Computed values

Task: estimate the HSE06 result for the (110) surface of Ti3MoNi2 (P4/mmm) (8.7 Å film).
Answer: N(E) within ~0.2 eV of E_F 0.760 states/eV per atom

Q: What does PBEsol give for the (11-20) surface of Al2PAs (R-3m) (5.4 Å film)?
A: The N(E) within ~0.2 eV of E_F is 0.341 states/eV per atom.

Task: estimate the HSE06 result for the (110) surface of cubic InPdPtSc (F-43m, No. 216) (4.6 Å film) (remark: doubtful).
Answer: N(E) within ~0.2 eV of E_F 0.412 states/eV per atom

Q: What does PBEsol give for the (11-20) surface of hexagonal CoIrRu₂ (P-6m2, No. 187) (5.3 Å film)?
A: The N(E) within ~0.2 eV of E_F is 1.577 states/eV per atom, the spin polarisation of the electronic states near the Fermi level is -4.34 % and the largest on-site spin moment is 1.617 μB.

Task: estimate the r²SCAN+SOC result for the (100) surface of monoclinic MoTi₄ (P2₁/m, No. 11) (8.9 Å film).
Answer: N(E) within ~0.2 eV of E_F 1.357 states/eV per atom

Q: What does r²SCAN+rVV10 give for the (010) surface of orthorhombic Al₆Cu₅Ni (Cmmm, No. 65) (6.2 Å film)?
A: The N(E) within ~0.2 eV of E_F is 0.282 states/eV per atom.

Task: estimate the PBEsol result for the (110) surface of cubic RhLaBa₂O₆ (Fm-3m, No. 225) (12.0 Å film).
Answer: N(E) within ~0.2 eV of E_F 0.412 states/eV per atom, spin polarisation of the electronic states near the Fermi level -76.05 % and largest on-site spin moment 1.007 μB

Q: What does HSE06 give for orthorhombic NiRh₄ (Immm, No. 71)?
A: The N(E) within ~0.2 eV of E_F is 0.896 states/eV per atom.

Task: estimate the r2SCAN result for the (10-10) surface of hexagonal Cu₆La₂Sr (P6/mmm, No. 191) (6.4 Å film).
Answer: N(E) within ~0.2 eV of E_F 0.849 states/eV per atom

Task: estimate the HSE12s result for the (10-11) surface of Mo2Al (P-3m1) (4.4 Å film).
Answer: N(E) within ~0.2 eV of E_F 0.708 states/eV per atom

Task: estimate the PBEsol result for the (110) surface of Y2HfP3 (I4/mmm) (13.6 Å film).
Answer: N(E) within ~0.2 eV of E_F 0.264 states/eV per atom

Task: estimate the r²SCAN+SOC result for the (100) surface of monoclinic Bi₂AuPtBa (P2₁/m, No. 11) (10.0 Å film).
Answer: N(E) within ~0.2 eV of E_F 0.432 states/eV per atom

Q: What does LDA give for a (110)-oriented film of InTa₃ (about 7 Å thick, with Pb for the outermost In)?
A: The N(E) within ~0.2 eV of E_F is 0.873 states/eV per atom.

Task: estimate the r2SCAN result for the (100) surface of monoclinic GaSr₂SbP (P2₁/m, No. 11) (7.0 Å film).
Answer: N(E) within ~0.2 eV of E_F 0.276 states/eV per atom

Q: What does HSE06 give for the (110) surface of tetragonal LaMg₈ (I4/mmm, No. 139) (6.8 Å film)?
A: The N(E) within ~0.2 eV of E_F is 0.424 states/eV per atom.

Q: What does HSE06 give for the (100) surface of orthorhombic IrWHf₂O₈ (Cmm2, No. 35) (10.2 Å film) (remark: doubtful: the run may have ended in a false, metastable or unconverged electronic or spin state)?
A: The N(E) within ~0.2 eV of E_F is 0.298 states/eV per atom.

Q: What does r2SCAN give for a (110)-oriented film of CuPd₂Mg (about 11 Å thick, with Mn for the outermost Cu)?
A: The N(E) within ~0.2 eV of E_F is 0.311 states/eV per atom and the largest on-site spin moment is 4.241 μB.

Q: What does r2SCAN give for the (110) surface of tetragonal Al₅Ni₂RhRu₂ (P4mm, No. 99) (8.4 Å film)?
A: The N(E) within ~0.2 eV of E_F is 0.529 states/eV per atom.

Task: estimate the optB88-vdW result for a (11-20)-oriented film of Ni₇Co₂ (about 8 Å thick ({211} on the underlying cubic axes), with Cu for the outermost Ni).
Answer: N(E) within ~0.2 eV of E_F 1.238 states/eV per atom, spin polarisation of the electronic states near the Fermi level -71.90 % and largest on-site spin moment 1.705 μB

Q: What does r2SCAN give for a (001)-oriented film of InCuAu (about 14 Å thick (on the ordered crystal's own axes))?
A: The N(E) within ~0.2 eV of E_F is 0.285 states/eV per atom.

Q: What does WC give for the (311) surface of L12 Ni₃Ge (6.4 Å film)?
A: The N(E) within ~0.2 eV of E_F is 1.118 states/eV per atom.

Task: estimate the PBEsol result for the (11-20) surface of rhombohedral W₂Zr₂C₃ (R-3m, No. 166) (6.3 Å film).
Answer: N(E) within ~0.2 eV of E_F 0.531 states/eV per atom

Q: What does r2SCAN give for the (100) surface of Rh4Pt (I4/m) (9.0 Å film)?
A: The N(E) within ~0.2 eV of E_F is 1.499 states/eV per atom.

Q: What does HSE06 give for the (110) surface of tetragonal Ir₃Zr₂Mg (P4/mmm, No. 123) (9.3 Å film)?
A: The N(E) within ~0.2 eV of E_F is 0.271 states/eV per atom.

Q: What does BEEF-vdW give for the (101) surface of tetragonal VNb₂Si₂ (P4/mbm, No. 127) (12.4 Å film)?
A: The N(E) within ~0.2 eV of E_F is 0.703 states/eV per atom.

Task: estimate the r²SCAN+D4 result for the (100) surface of tetragonal GaLa₅Se₄ (I4/m, No. 87) (14.4 Å film).
Answer: N(E) within ~0.2 eV of E_F 0.496 states/eV per atom

Task: estimate the r2SCAN result for the (110) surface of Ca2LaRh (Cmcm) (3.7 Å film).
Answer: N(E) within ~0.2 eV of E_F 0.811 states/eV per atom

Q: What does r2SCAN give for the (100) surface of tetragonal Hf₄MgN₅ (I4/m, No. 87) (10.6 Å film)?
A: The N(E) within ~0.2 eV of E_F is 0.331 states/eV per atom.

Task: estimate the SG4 result for the (010) surface of orthorhombic Zn₆Cu₅Pd (Cmmm, No. 65) (17.2 Å film).
Answer: N(E) within ~0.2 eV of E_F 0.319 states/eV per atom

Q: What does BEEF-vdW give for a (110)-oriented film of ZnPd₂Sc₃ (about 9 Å thick, with Au for the outermost Pd)?
A: The N(E) within ~0.2 eV of E_F is 0.941 states/eV per atom.

Q: What does LDA give for the (101) surface of tetragonal La₂Sb (P4/nmm, No. 129) (4.1 Å film)?
A: The N(E) within ~0.2 eV of E_F is 1.106 states/eV per atom.

Q: What does r²SCAN+SOC give for the (11-20) surface of trigonal Al₂AgAu₂Ca (P-3m1, No. 164) (4.4 Å film) (remark: doubtful)?
A: The N(E) within ~0.2 eV of E_F is 0.598 states/eV per atom.